Calculated properties

We ran DFT-r2SCAN on a (103)-oriented Hf₂Zr₂CuAu surface (P4/mmm) and found that its specific surface energy is 1.8 J m⁻².
We ran DFT-r2SCAN on a (11-2)-oriented Ca₂AlSbO₆ surface (P2₁/c) and found that its specific surface energy is 1.6 J m⁻².
We ran DFT-r2SCAN on a (110)-oriented RuSeS surface (P2₁3) and found that its specific surface energy is 1.4 J m⁻².
We ran DFT-r2SCAN on a (101)-oriented RuP surface (P-1) (remark: perhaps lowered by a distortion) and found that its specific surface energy is 1.5 J m⁻².
We ran DFT-r2SCAN on the (11-21) surface of Fe7Ru2Si9 (P-3m1) (no spin) and found that its specific surface energy is 2.0 J m⁻².
We ran DFT-r2SCAN on a (101)-oriented InSn₂TeSe₂ surface (Imm2) and found that its specific surface energy is 0.2 J m⁻².
We ran DFT-r2SCAN on the (105) surface of BaRuGe3 (I4mm) and found that its specific surface energy is 0.9 J m⁻².
When a (001)-oriented AlPS₄ surface (P-42c) is calculated with r2SCAN+rVV10, the specific surface energy is 0.1 J m⁻².
When a (121)-oriented ordered SnTe₀.₅Se₀.₅ surface (P2₁) is calculated with r2SCAN+rVV10, the specific surface energy is 0.3 J m⁻².
We ran DFT-r2SCAN on a (201)-oriented LiGaNbN₃ surface (P2₁) and found that its specific surface energy is 1.3 J m⁻².
When the (10-11) surface of Po2Te3 (P3121) is calculated with r2SCAN+rVV10 (remark: may be polar), the specific surface energy is 0.3 J m⁻².
When the (012) surface of Ni8AlGe3 (Pm) (no spin) is calculated with DFT-r2SCAN, the specific surface energy is 1.8 J m⁻².
We ran r2SCAN+D4 on a (0001)-oriented CdS surface (P6₃/mmc) and found that its specific surface energy is 0.3 J m⁻².
When a (021)-oriented Li₆Pd₅As surface (C2/m) is calculated with DFT-r2SCAN, the specific surface energy is 1.0 J m⁻².
We ran DFT-r2SCAN on a (110)-oriented rutile GeO₂ surface (P4₂/mnm) and found that its specific surface energy is 1.2 J m⁻².
When a (01-11)-oriented CaAl₂Ge₂ surface (P-3m1) is calculated with DFT-r2SCAN, the specific surface energy is 0.7 J m⁻².
We ran r2SCAN+rVV10 on the (100) surface of CsRbTlAsTe3 (P213) and found that its specific surface energy is 0.3 J m⁻².
When a (101)-oriented Al₂WO₆ surface (P4₂/mnm) is calculated with DFT-r2SCAN, the specific surface energy is 1.2 J m⁻².
When the (310) surface of WOCl4 (I4) is calculated with r2SCAN+rVV10, the specific surface energy is 0.1 J m⁻².
We ran r2SCAN+rVV10 on a (02-21)-oriented Ag₃Au₃Ge₁₀P₁₂ surface (R3m) and found that its specific surface energy is 0.8 J m⁻².
When a (01-18)-oriented NaYMgTeSe₂ surface (R3m) is calculated with DFT-r2SCAN, the specific surface energy is 0.5 J m⁻².
When a (001)-oriented ZrTa₂S₆ surface (C2/m) is calculated with r2SCAN+rVV10, the specific surface energy is 0.2 J m⁻².
When the (110) surface of RbHg2GaO4 (P42/n) is calculated with DFT-r2SCAN (remark: may be polar), the specific surface energy is 0.6 J m⁻².
We ran DFT-r2SCAN on the (010) surface of Hf2IrAl3 (Ama2) and found that its specific surface energy is 2.0 J m⁻².
When the (311) surface of TlNi2O4 (Fd-3m) is calculated with DFT-r2SCAN, the specific surface energy is 1.0 J m⁻².
We ran DFT-r2SCAN on a (0001)-oriented BaSr₂(AsO₄)₂ surface (R-3m) and found that its specific surface energy is 0.7 J m⁻².
When a (112)-oriented Zn₄In₂As₃I₅ surface (Cmm2) is calculated with r2SCAN+rVV10, the specific surface energy is 0.4 J m⁻².
We ran DFT-r2SCAN on a (110)-oriented ZrCr₂ surface (I4₁/amd) and found that its specific surface energy is 2.0 J m⁻².
When the (100) surface of SrCaAuBi (P4/nmm) is calculated with DFT-r2SCAN, the specific surface energy is 0.6 J m⁻².
We ran DFT-r2SCAN on a (01-15)-oriented BaSbO₃ surface (R-3) (remark: perhaps lowered by a distortion) and found that its specific surface energy is 0.3 J m⁻².
When the (102) surface of HfZrAu6 (Pmm2) is calculated with DFT-r2SCAN, the specific surface energy is 1.4 J m⁻².
When the (13-1) surface of patrónite (VS₄) is calculated with r2SCAN+rVV10, the specific surface energy is 0.2 J m⁻².